First-principles data

r2SCAN predicts that orthorhombic ZrMoP2 in #44 (uniaxial [001] strain of +1.5%) has a near-Fermi-level density of states (DOS, window half-width ≈ 0.2 eV) of 0.246 states/eV per atom.
r2SCAN predicts that hexagonal Co3Ni in #194 has a near-Fermi-level density of states (DOS, window half-width ≈ 0.2 eV) of 0.544 states/eV per atom, a spin polarization near EF of -55.63 % and a highest spin magnetic moment among all atomic sites of 1.849 μB.
revPBE predicts that hexagonal SiGe in #194 (remark: doubtful) has a near-Fermi-level density of states (DOS, window half-width ≈ 0.2 eV) of 0.350 states/eV per atom.
PBE predicts that tetragonal Fe2Pt2Ni3 in #139 has a near-Fermi-level density of states (DOS, window half-width ≈ 0.2 eV) of 1.245 states/eV per atom, a spin polarization near EF of -66.61 % and a highest spin magnetic moment among all atomic sites of 2.785 μB.
r2SCAN predicts that ThGe2 in I41/amd (-2.25% biaxial strain in the (001) plane) has a near-Fermi-level density of states (DOS, window half-width ≈ 0.2 eV) of 0.379 states/eV per atom, an E_strained − E_unstrained of 9.222 meV/atom and a ⟨σ∥⟩ (tension positive) of -3.174 GPa.
LAK predicts that tetragonal Ge2SiC in #115 has a near-Fermi-level density of states (DOS, window half-width ≈ 0.2 eV) of 0.018 states/eV per atom.
PBEsol gives rhombohedral Mn2OSe in #166 (at 5 gigapascals) a near-Fermi-level density of states (DOS, window half-width ≈ 0.2 eV) of 0.460 states/eV per atom, a ⟨vF⟩ of 3.457 10⁵ m/s, a spin polarization near EF of -13.09 % and a highest spin magnetic moment among all atomic sites of 3.396 μB.
PBE predicts that a two-dimensional crystal of NbWSe3S has a near-Fermi-level density of states (DOS, window half-width ≈ 0.2 eV) of 0.656 states/eV per atom.